Computed values

- Y2Rh4Pt2B (I4/mmm, no. 139): r2SCAN meta-GGA calculated band gap with spin-orbit coupling 0.00 eV
- Y5AsTe5 (C2/m, no. 12): HSE06 hybrid DFT calculated band gap with spin-orbit coupling 0.00 eV
- ordered Pd2Sb0.5As0.5 (Cmc21, no. 36): HSE06 hybrid DFT calculated band gap with spin-orbit coupling 0.00 eV
- YSnSe (I4/mmm, no. 139): HSE06 hybrid DFT calculated band gap with spin-orbit coupling 0.00 eV
- Sr2Pd4Ga3Bi (P-4m2, no. 115): r2SCAN meta-GGA calculated band gap with spin-orbit coupling 0.00 eV
- Pt2CuGe4 (R-3m, no. 166): r2SCAN meta-GGA calculated band gap with spin-orbit coupling 0.00 eV
- Sc4Au2ZnGa (R-3m, no. 166): r2SCAN meta-GGA calculated band gap with spin-orbit coupling 0.00 eV
- TiW2Te2Se4 (P3m1, no. 156): HSE06 hybrid DFT calculated band gap with spin-orbit coupling 0.00 eV
- ScPTe (Pmmn, no. 59): HSE06 hybrid DFT calculated band gap with spin-orbit coupling 0.00 eV
- Ti10In3Sb3 (P-62m, no. 189): r2SCAN meta-GGA calculated band gap with spin-orbit coupling 0.00 eV
- Y2Au4ZnIn (P4/mmm): r2SCAN meta-GGA calculated band gap with spin-orbit coupling 0.00 eV
- HTeSe2 (C2/m, no. 12): HSE06 hybrid DFT calculated band gap with spin-orbit coupling 0.00 eV
- Nb12Zn3Sn (Pmmm, no. 47): r2SCAN meta-GGA calculated band gap with spin-orbit coupling 0.00 eV
- BaNiSbH2 (P63/mmc, no. 194): r2SCAN meta-GGA calculated band gap with spin-orbit coupling 0.00 eV
- Li2Cr3PaN6 (C2/m): r2SCAN meta-GGA calculated band gap with spin-orbit coupling 0.00 eV
- SrCu2AgSb2 (P-3m1): r2SCAN meta-GGA calculated band gap with spin-orbit coupling 0.00 eV
- Ti3TaRu2 (P4/mmm, no. 123): r2SCAN meta-GGA calculated band gap with spin-orbit coupling 0.00 eV
- Hf3Fe8Ga (R3m, no. 160): r2SCAN meta-GGA calculated band gap with spin-orbit coupling 0.00 eV
- AgAuTe2 (C2/m, no. 12): r2SCAN+rVV10 calculated band gap with spin-orbit coupling 0.00 eV
- LuAuPb (F-43m, no. 216): HSE06 hybrid DFT calculated band gap with spin-orbit coupling 0.00 eV
- InF (Pnma, no. 62): HSE06 hybrid DFT calculated band gap with spin-orbit coupling 0.00 eV
- ZnTe5 (Cmmm, no. 65): HSE06 hybrid DFT calculated band gap with spin-orbit coupling 0.00 eV
- Sr2Pd4Zn3Sn (P-4m2): r2SCAN meta-GGA calculated band gap with spin-orbit coupling 0.00 eV
- HoAuAl (Pnma, no. 62): r2SCAN meta-GGA (remark: 4f levels left out) calculated band gap with spin-orbit coupling 0.00 eV
- Sr2Pd4PtGe3 (P-4m2, no. 115): r2SCAN meta-GGA calculated band gap with spin-orbit coupling 0.00 eV
- Au4In3 (I4/mmm, no. 139): r2SCAN meta-GGA calculated band gap with spin-orbit coupling 0.00 eV
- Hf2Mn2Ga (P4/mbm): r2SCAN meta-GGA calculated band gap with spin-orbit coupling 0.00 eV
- Ra2Ge (Pnma, no. 62): r2SCAN meta-GGA calculated band gap with spin-orbit coupling 0.07 eV
- Ca2Au2AsP (P-6m2): HSE06 hybrid DFT calculated band gap with spin-orbit coupling 0.00 eV
- AgInSn (Ima2, no. 46): r2SCAN meta-GGA calculated band gap with spin-orbit coupling 0.00 eV
- Ni2PtSe4 (Fd-3m, no. 227): r2SCAN meta-GGA calculated band gap with spin-orbit coupling 0.00 eV
- KAmW4O12 (P4/mmm, no. 123): r2SCAN+U calculated band gap with spin-orbit coupling 0.00 eV